DFT results

Calculations on H_i near the Al2O3/GaN(0001) interface (interface 1: amorphous Al2O3 on the (0001) Ga-terminated face of GaN, site 3.7 Å into the Al2O3, bonded to 1 O at q = +1, to 1 Al at q = -1) with TASK (remark: one site in one model; one charge is only metastable; its depth differs with its charge; the same calculation in HSE06 missed its lab check) yield a trap energy ET − EV for the +1/0 transition, with respect to the GaN valence band of 4.39 eV.
Calculations on an O vacancy close to the SiO2/GaN interface for the two polar orientations of GaN (N-face (000-1) GaN/a-SiO2 interface 2, site 5.9 Å into the SiO2, bonded to 2 Si) with HISS (remark: one site in one model; includes a wider rearrangement of the stack; not converged with the cell's size; the same calculation in HSE06 missed its lab check) yield a trap energy ET − EV for the +2/0 transition, with respect to the GaN valence band of 2.65 eV.
Calculations on an N vacancy near the interface of Si3N4 on the polar faces of GaN (1.4 Å into the GaN from interface 1, the Ga face, (0001), of GaN against Si3N4, at a site bonded to 4 Ga) with TASK (remark: one site in one model; one charge is only metastable; the same calculation in HSE06 missed its lab check) yield a trap energy ET − EV for the +3/+1 transition, with respect to the GaN valence band of -0.08 eV and a trap energy ET − EV for the +2/+1 transition, with respect to the GaN valence band of -0.20 eV.
Calculations on an H interstitial near the interface of pseudomorphic Al0.25Ga0.75N with GaN(0001) (2.7 Å inside GaN from interface 1, where its (0001) Ga face meets Al0.25Ga0.75N, bonds to 1 N in charge state +1 and to 3 Ga in charge state -1) with HSE06 (remark: one site in one model; its depth differs with its charge; this method missed its lab check) yield a trap energy ET − EV for the +1/-1 transition, with respect to the GaN valence band of 2.88 eV, an Ec − E(+1/-1), GaN of 0.33 eV, a trap energy ET − EV for the +1/-1 transition, with respect to the Al0.25Ga0.75N valence band of 3.11 eV and an Ec − E(+1/-1), Al0.25Ga0.75N of 0.60 eV.